HSE predicts that Ni5V2O8(OH)4 [C2/m] has a computed VBM–CBM gap of 3.73 eV.
r2SCAN shifted to the HSE06 gap gives Cu3Mo2O9 [P-1] a RI at 589 nm (vibration direction 4° from b) of 2.06, a refractive index at 589 nm for light polarized at 35° to a of 2.19 and a refractive index at 589 nm at 32° to the c axis of 2.23.
r2SCAN+rVV10 predicts that Ba8PdZn2 [C2/m] has a net magnetization of 0.00 Bohr magnetons per atom.
r2SCAN shifted to the HSE06 gap predicts that CsSbO2 [C2/c] has a refractive index extrapolated to infinite wavelength of 1.87, an ε_∞ of 3.50, a refractive index n (λ = 589 nm) of 1.93, an optical birefringence (λ → ∞) of 0.140, a birefringence Δn at 589 nm of 0.158 and a V_d of 20.
r²SCAN gives KTP-type KSnO(PO4) an energy above hull (E_hull) of 0.0 meV atom⁻¹, a crystal binding energy relative to isolated atoms of 4.99 eV per atom, a theoretical density of 3.83 g/cc and a ΔE_f with SOC of -2.273 eV per atom.
r2SCAN shifted to the HSE06 gap predicts that Li2TlBi3S6 [C2/m] has a computed offset of the absorption onset above the band gap of 0.70 eV, a direct absorption onset at α = 10 μm⁻¹ of 2.38 eV, a direct absorption coefficient at 589 nm of 7.1 per μm and an ideal solar conversion efficiency of a 0.5 micron thick PV cell without phonon-assisted absorption of 17.7 %.
r²SCAN predicts that Ti3Si [I-4] has a slope of ln(magnetic moment) vs. ln(volume) of 10.4 and an incompressibility K of 129 GPa.
r2SCAN+rVV10 predicts that TaMo3Se2S6 [Pmm2] has a V_zz(Ta) of -16.4 ×10²¹ V/m², a η_Q(Ta) of 0.20, a Ta quadrupolar coupling magnitude of 1260 MHz, a frequency of the uppermost Ta NQR line of 269 MHz, a V_zz(Se) of -9.40 ×10²¹ V/m² and a η_Q(Se) of 0.02.